Calculated properties

| Formula | Space group | System | Functional | Remark | Result |
|---|---|---|---|---|---|
| W2MoS4Se2 | P3m1 | uniaxial strain ∥ [0001]: +2%, transverse dimensions constant | PBE+D3(BJ) | - | directionally averaged hole effective mass (harmonic mean) 0.822 m_e; strain energy per atom 1.023 meV atom⁻¹; applied uniaxial stress (σ > 0 for tension) 1.012 GPa |
| HfO2 | Pca21 | - | DFT-r2SCAN | - | directionally averaged hole effective mass (harmonic mean) 1.897 m_e |
| Ga2AlB3N6 | R3 | at 6 gigapascals | rev-vdW-DF2 | doubtful: the result may have an error that comes from the set-up or the analysis | directionally averaged hole effective mass (harmonic mean) 0.930 m_e |
| CuTe2I | P21/c | +6.75% shear, axes [001] and [010] | PBEsol+D3(BJ) | - | directionally averaged hole effective mass (harmonic mean) 0.646 m_e |
| SiO2 | I-4m2 | +0.75% biaxial strain in the (100) plane | WC | doubtful | directionally averaged hole effective mass (harmonic mean) 2.041 m_e |
| β-germanium nitride | - | - | DFT-PBE | doubtful | directionally averaged hole effective mass (harmonic mean) 6.058 m_e |
| α-CsPbI3 | Pm-3m | - | WC | - | directionally averaged hole effective mass (harmonic mean) 0.136 m_e |
| Mg3H4O5 | P-3m1 | -2% uniaxial strain parallel to [1-100] | r2SCAN+rVV10 | - | directionally averaged hole effective mass (harmonic mean) 1.287 m_e |
| SrLa2SnO6 | P21/c | at 3 gigapascals | DFT-PBEsol | doubtful | directionally averaged hole effective mass (harmonic mean) 1.754 m_e |
| orthorhombic germanium selenide | - | - | DFT (LDA) | - | directionally averaged hole effective mass (harmonic mean) 1.323 m_e |
| MgY2Te4 | P-6m2 | +2% biaxial strain in the (0001) plane, other dimensions held | revPBE | - | directionally averaged hole effective mass (harmonic mean) 0.818 m_e; strain energy per atom 6.226 meV atom⁻¹; average in-plane stress (σxx + σyy)/2 (tensile > 0) 1.159 GPa |
| SrTiO3 | P4mm | - | DFT-PBE | - | directionally averaged hole effective mass (harmonic mean) 1.185 m_e |